Compound	Symmetry	Theory	Cell volume per atom [A^3/atom]
Ru8Ga	I4/mmm	MACE-MPA-0 (machine-learned potential)	14.1
W5Co	Cmmm	r2SCAN	15.2